Computed values

crystal	system	theory	density of states within about 0.2 eV of the Fermi energy [states/eV per atom]
AlPd6La2	(10-10) film, thickness ≈ 10 Å, indices referred to the ordered cell, Lu substituted for the outermost La	r2SCAN meta-GGA	0.362